Compound, Symmetry, Case, Functional, Calculated electronic band gap [eV], expt.
Sr2Ag4ZnGe3, P-4m2, -, vdW-DF3-opt1, 0.0, -
Hf2Zr2C, "P4/mmm, tetragonal", 1/1 SL, HSE06, 0.0, -
Sr2MgZnP2F2, "P-4m2, tetragonal", 1/1 SL, HSE06, 2.4, -
V4C2SnGe, "P-6m2, hexagonal", 1/1 SL, r2SCAN, 0.0, -
HfTi6In, "P-6m2, hexagonal", -, N12-SX, 0.0, -
Sr2Ag2Bi2Se3S3, "Pm, monoclinic", 1/1 SL, HSE06, 1.7, -
germanium(IV) oxide (GeO2), "I4_1/amd, tetragonal", -, PBEsol+D3, 2.2, "GeO2 (rutile, P42/mnm): band gap = 4.68 eV"
SrNiPdGaSi, "Pma2, orthorhombic", 2/2 SL, PBEsol, 0.0, -